Simulation summary

monoclinic Sn$_4$Sr$_3$Zn$_2$ in No. 12 was studied in r2SCAN meta-GGA, where its shortest distance between two atoms equals 2.737 Å. Within DFT (PBEsol), the (001) surface of Ti5MnIr6 in P2/m (13.2 Å film) (remark: not the ground state) is found to have a work function of 4.46 eV. Within r2SCAN meta-GGA, the neutral Ni vacancy (next to 8 Al, 2 Co and 4 Ni) in tetragonal Al$_5$Co$_2$IrNi$_2$ in No. 99 (supercell size: 40 atoms) is found to have a mean outward shift of the defect site's first shell of neighbours of -0.016 Å and a largest shift of a host atom of 0.058 Å. In experiments on undoped Cu2ZnGeS4 (stannite, I-42m), the band gap is 2.25 eV (300 K, direct). Pb substituting for Zn in stannite Cu2ZnGeS4 in I-42m (1 in 4) was studied in HSE06 hybrid DFT, where its computed widest gap near the Fermi level equals 0.937 eV and its computed gap between filled and empty levels equals 0.937 eV.